First-principles data

dehydrated amorphous SiO2 with strained, exposed Si sites and 1.4 free OH/nm², C atom (bonded to 3 H and N; one of 3 alike) of intact adsorbed NMe3, surface coverage 0.69 nm⁻²; r2SCAN ΔSCF on r2SCAN+rVV10 geometries (remark: its lab check passed, but had no case like this; one small patch, and a learned potential made the glass; the surface is metastable, as it has a lower form); C 1s BE (vs. E_vac of the adsorbate-free surface, one-point calibration to experiment): 292.37 eV
OH-terminated amorphous InGaZnO4 (6.9 OH nm⁻²), C atom (in C8H25N4Zr; bonded to 3 H and N; one of 8 alike) of reacted Zr(NMe2)4 (turned into C8H25N4Zr (with H from the slab, on Ga and O)), surface coverage 0.86 nm⁻²; PBEsol ΔSCF on r2SCAN+rVV10 geometries (remark: its lab check passed, but had no case like this; one small patch, and a learned potential made the glass; the surface is metastable, as it has a lower form; other products may be lower); C 1s BE (vs. E_vac of the adsorbate-free surface, one-point calibration to experiment): 290.26 eV
bare (111)-oriented rhodium surface, C atom (in C10H10Co2O4; bonded to O and Co, and to Rh of the surface) of reacted dicobalt hexacarbonyl tert-butylacetylene (split into C10H10Co2O4 (on Rh) and 2 × CO (on Rh)), surface coverage 1.01 nm⁻²; r2SCAN ΔSCF on r2SCAN+rVV10 geometries (remark: its lab check passed, but had no case like this; other products may be lower); C 1s BE (vs. EF, one-point calibration to experiment): 285.42 eV
hydroxylated monoclinic HfO2(-111), with 2.3 terminal OH and 2.3 bridging OH per nm², C atom (in C8H13HfO; bonded to 3 H and O) of the adsorbed product of the step O-H* + Hf(MeCp)2Me(OMe) → O-Hf(MeCp)Me(OMe)* + MeCpH, coverage 0.76 per nm²; HSE06 ΔSCF on r2SCAN+rVV10 geometries (remark: its lab check passed, but had no case like this; the product may have lower forms); C 1s BE (vs. E_vac of the adsorbate-free surface, one-point calibration to experiment): 291.40 eV